Computed values

At the r2SCAN-D4//ωB97X-D3(BJ) level, the gas-phase dissociative ionization e⁻ + BH2(OtBu) → BH2⁺ + OtBu + 2 e⁻ (remark: not checked against measurements) shows a 0 K thermochemical threshold energy of 14.26 eV.
According to B2GP-PLYP-D3(BJ)//ωB97X-D3(BJ), the gas-phase dissociative ionization e⁻ + chd → C6H7⁺ (SMILES [CH]1C=CC=CC1) + H + 2 e⁻ (parent molecule: 1,3-cyclohexadiene) (remark: this method's mean absolute error is over its lab check's limit) has a 0 K thermochemical threshold energy of 9.72 eV.
According to r2SCAN-D4//ωB97X-D3(BJ), the MoHCl3 + Cl⁻ channel of DEA to gaseous MoHCl4 (remark: not checked against measurements) has a 0 K thermochemical threshold energy of -1.05 eV.
At the ωB97M-V//ωB97X-D3(BJ) level, the gas-phase electron-impact dissociative ionization e + Fe(CO)4(PH3) → Fe(CO)3(PH3)⁺ + CO + 2e (remark: not checked against measurements; far from the other functionals; the double hybrid and the other functionals disagree; a ground state's spin is unsure) shows a 0 K thermochemical threshold energy of 7.78 eV.
According to B2GP-PLYP-D3(BJ)//ωB97X-D3(BJ), the ionizing electron collision that splits a free LaCl molecule to give Cl + La⁺ + 2e (remark: not checked against measurements; a ground state's spin is unsure; an atom's spin-orbit lowering may be too small) has a 0 K thermochemical threshold energy of 10.76 eV.
According to CCSD(T)//ωB97X-D3(BJ), the WF5 + F⁻ channel of DEA to gaseous WF6 (remark: not checked against measurements; some of this molecule's thresholds have a large triples correction) has a 0 K thermochemical threshold energy of 1.67 eV.
At the PBE0-D3(BJ)//ωB97X-D3(BJ) level, the gas-phase electron-impact dissociative ionization e + Rh(CO)(NO) → Rh(NO)⁺ + CO + 2e (remark: not checked against measurements) shows a 0 K thermochemical threshold energy of 9.96 eV.
According to PBE0-D3(BJ)//ωB97X-D3(BJ), the CF2CF2CFO + F⁻ channel of DEA to gaseous C2F5COF (parent molecule: pentafluoropropionyl fluoride) (remark: not checked against measurements) has a 0 K thermochemical threshold energy of 1.90 eV.